Simulation summary

Crystal; Symmetry; System; Functional; Remark; Result; observed
HfSSe; P3m1; sheet, 1 layer; HSE06@PBE; -; calculated band gap 1.54 eV; -
hcp Ni; P63/mmc; (0001) surface, 4.0 Å film; GGA-PBE; -; "DOS within ~0.2 eV of EF 1.724 states/eV per atom; spin polarization around the Fermi energy -79.55 %; largest atomic spin magnetic moment 0.720 Bohr magnetons"; -
r-BN; R3m; sheet, 4 layers; rev-vdW-DF2; -; me* 0.50 m_e; -
In4HfGeSi2O14; Cm, no. 8; -; r2SCAN meta-GGA; -; "calculated density 5.758 g/cm³; average nearest-neighbor distance 1.793 Å; a-axis length 10.79 Å; unit-cell edge length b 8.834 Å; c lattice constant 6.613 Å; angle between the a and c axes of the conventional cell 115.0 °"; -
rock salt TaC; Fm-3m, no. 225; neutral H interstitial, 32-atom cell; GGA-PBE; -; maximum host-atom displacement 0.161 Å; -
Sr2MnO4; -; film, in (001) orientation,, about 12 Å thick; DFT-LDA; not the ground state; net magnetic moment μ 0.43 μB per atom; -
ferroelectric LiNbO3; R3c; -; GGA-PBEsol; -; static k value 38.7; static permittivity = 28 (single crystal, 298 K, component along modulating field)
InGaBi2; -; film, in (001) orientation,, about 15 Å thick, with As for the outermost Bi; DFT-LDA; -; DOS within ~0.2 eV of EF 0.382 states/eV per atom; -
KHgAs; P6_3/mmc, no. 194; neutral As vacancy defect, 24-atom cell, from the pure elements; PBE+D3; doubtful: it includes the strain energy of another functional's geometry; E_f 1.41 eV; -
CaMg; R-3m, no. 166; (11-20) face, 7.4 Å film; AM05; -; calculated band gap 0.00 eV; -
W2MoGe2Si4; Fmm2, no. 42; -; r2SCAN meta-GGA; -; DOS within ~0.2 eV of EF 0.077 states/eV per atom; -
LiIrGa2; Fm-3m; -; PET-OMAD-S (machine-learned potential); -; E_f -0.50 eV/atom; -
Sn3PtSe2S6; R-3m, no. 166; -; PET-OMat-S (machine-learned potential); -; bulk modulus 39 GPa; -
Cr2GaC MAX phase; -; (10-10) face, 9.8 Å film; MACE-MPA-0 (machine-learned potential); -; γ_surf 2.42 J/m^2; -
KIn4; I4/mmm, no. 139; (100) face, 7.4 Å film; DFT-LDA; -; DOS within ~0.2 eV of EF 0.622 states/eV per atom; -
Hg4S2TeSe; Pm, no. 6; -; MACE-MPA-0 (machine-learned potential); -; "GH 12.57 GPa; Young's modulus E in the Hill approximation 34.09 GPa; maximum zone-centre vibrational frequency of the computational cell 231.7 cm^-1; excess enthalpy over a mechanical mixture of Pmn21 Hg2SSe and Pmn21 Hg2STe 3.768 meV per atom; ν_VRH 0.356; speed of sound (longitudinal, polycrystalline) 2.776 km/s"; -